Calculations on Rb2SiP2 (space group Ibam, No. 72) with TASK yield a calculated band gap of 2.4 eV. Calculations on Ag2CdSiSe4 (space group I-42m, No. 121) with r²SCANh yield a calculated band gap of 1.4 eV. With r2SCAN, we obtain for Sc2TcSi2 (space group C2/m, No. 12) a calculated band gap of 0.0 eV. With r2SCAN, we obtain for K2AgAu (space group Cmcm, No. 63) a calculated band gap of 0.0 eV. With HSE06, we obtain for K3Se2S (space group P-62m, No. 189) a calculated band gap of 1.7 eV. With optB86b-vdW, we obtain for TiW7 (space group R-3m, No. 166) a calculated band gap of 0.0 eV. Calculations on ordered Ba0.5Sr0.5Ga2 (space group P6/mmm, No. 191) with r2SCAN yield a calculated band gap of 0.0 eV. Calculations on Na2SeO4 (sodium selenate) (space group P2_1/c, No. 14) with evGW0 yield a calculated band gap of 5.0 eV.